DFT results

Q: What does rev-vdW-DF2 give for SiH3CH3 on Ti-covered, Si-terminated TiSi2(111) (C54 phase, Ti coverage 17.6 nm⁻²) (A = 1.36 nm²) (remark: the program warned about an electronic state; an adsorbed state may be short-lived; it may split as it lands)?
A: The ΔΦ_ads is 0.00 eV and the upper end of the adsorbate's harmonic vibrational spectrum is 3018 1/cm.

Task: estimate the HSE06 + transition-state theory with a kT/h prefactor result for O-vacancy defect near the interface of an amorphous Y2O3 film on amorphous SiO2 (1.3 Å into the amorphous Y2O3 from interface 1, total charge 0, reaction: among the atoms of the O vacancy + H2, a step that breaks Y-O, Y-H, Y-O and Y-H and forms Y-H, Y-O, Y-H and Y-H) (remark: one path at one site in one model; a more direct path may be much lower; an end point may not be fully relaxed; more than one step, with one saddle converged; not checked against measurements).
Answer: base-10 logarithm of the zero-point-corrected forward rate in s⁻¹ at 125 °C -4.9 and base-10 logarithm of the zero-point-corrected forward rate in s⁻¹ at 400 °C 2.6

Task: estimate the r2SCAN+rVV10 on r2SCAN geometries result for an extra Ag atom in hydrogenated amorphous silicon carbonitride (SiCN:H) with 39% H (charge 0, mean over cells) (remark: not checked against measurements; the glass is a bond-switching model).
Answer: activation barrier for moving 10 Å from the ground-state site 0.69 eV

Task: estimate the r2SCAN+rVV10 result for a 2-atom Fe cluster on TiN(111) terminated by a complete F layer at the positions of the next N layer (remark: an idealized termination; this method missed its lab check; reactions weren't searched for, so a lower one may exist).
Answer: relative energy of the surface-bond-cleaving geometry versus the lowest-lying intact geometry -1.54 eV

Q: What does DFT (r2SCAN) give for a single interstitial W atom in a-LaAlO3 (charge state +4, averaged over the lowest-energy site in each cell) (remark: a learned potential made the glass)?
A: The net atomic charge of W from Bader analysis is 2.24 e and the N↑ − N↓ is 1 Bohr magnetons.

Q: What does hybrid DFT (HSE06) give for a defect pair of a gallium-for-aluminum substitution and an oxygen vacancy in alpha-Al2O3 [R-3c] (ground-state structure at each charge state q) (remark: not checked against measurements)?
A: The (−1/0) acceptor level above the valence band is 7.20 eV, the shift per unit pressure of the (0/-1) defect level measured from the valence band edge, ET − EV is 31 meV/GPa and the pressure derivative of the (0/-1) level depth below the conduction-band minimum is 21 meV/GPa.

Q: What does rev-vdW-DF2 give for SiH4 adsorbed on Si-terminated NbSi2(10-12) precovered with 5.2 I per nm² (A = 1.53 nm²) (remark: this method missed its lab check on clean surfaces; the layer rearranges into a higher form than its reference, and a lower one may exist; an adsorbed state may be short-lived)?
A: The ΔΔE_ads vs. clean surface (positive = weaker binding) is 0.50 eV.

Q: What does r2SCAN+rVV10//rev-vdW-DF2 give for the reaction Ir(hfac)(CO)2(g) + 5 HCOOH(g) → Ir(s) + 2 CO2(g) + 10 CO(g) + 5/2 H2(g) + 6 HF(g) (hfac: hexafluoroacetylacetonate) (remark: this method missed its lab check, putting depositions too far uphill)?
A: The reaction energy from total electronic energies is 8.57 eV, the ΔrG at 200 °C, pi = 1 bar for every gas is -2.92 eV, the ΔrG at 300 °C, pi = 1 bar for every gas is -5.02 eV and the ΔrG at 400 °C, pi = 1 bar for every gas is -7.12 eV.